the gas-phase dissociative ionization e⁻ + ZnMe(OPh) → ZnMe + OPh⁺ + 2 e⁻ was studied in ωB97M-V//ωB97X-D3(BJ) (remark: not checked against measurements), where its thermochemical threshold energy at 0 K equals 11.73 eV.

the gas-phase reaction e + AlH(CF$_3$) → CF$_3$⁺ + AlH + 2e was studied in r2SCAN-D4//ωB97X-D3(BJ) (remark: not checked against measurements), where its thermochemical threshold energy at 0 K equals 11.12 eV.

Within CCSD(T)//ωB97X-D3(BJ), dissociative electron capture by gaseous BCl$_2$(OH$_2$) to form the BCl$_2$⁻ anion and neutral H$_2$O (remark: not checked against measurements) is found to have a thermochemical threshold energy at 0 K of -1.14 eV.

Within r2SCAN-D4//ωB97X-D3(BJ), the gas-phase dissociative ionization e⁻ + Ta(NtBu)(OH) → Ta(NtBu) + OH⁺ + 2 e⁻ (remark: not checked against measurements) is found to have a thermochemical threshold energy at 0 K of 18.26 eV.